{"compound": "Os2Ba6N6O", "space_group": "R-3, #148", "method": "EV93", "magnetic moment [Bohr magnetons per atom]": 0.13}